According to DFT (r2SCAN), the neutral N vacancy (V_N) in BeSiN2 [Pca21, no. 29] (N-rich growth conditions) has a formation energy of 6.3 eV. According to DFT (r2SCAN), a neutral Mn vacancy in Mn2Co2GaAl3 [C2/m] (Mn-rich) has a formation energy of 0.4 eV. At the DFT (r2SCAN) level, the neutral Ni vacancy (V_Ni) in TaNi2Pt [Pmn21, no. 31] (Ni-rich growth conditions) shows a formation energy of 1.3 eV. At the DFT (r2SCAN) level, the neutral O vacancy (V_O) in Ru2TaWO8 [Imm2, no. 44] (O-rich growth conditions) shows a formation energy of 4.2 eV. According to r2SCAN+rVV10, the neutral Ag vacancy (V_Ag) in Ba2AgSb [Fm-3m, no. 225] (Ag-rich growth conditions) has a formation energy of 0.1 eV. At the r2SCAN+U level, the neutral O vacancy (V_O) in Ca3Mn2Si4O14 [C2/c, no. 15] (O-rich growth conditions) shows a formation energy of 3.3 eV. At the r2SCAN+rVV10 level, the neutral Zn vacancy (V_Zn) in K2ZnH2Te [Pmmn, no. 59] (Zn-rich growth conditions) shows a formation energy of 0.9 eV. At the r2SCAN+U level, a neutral O vacancy in Mn3Al2Ge3O12 [Ia-3d] (O-rich) shows a formation energy of 4.2 eV.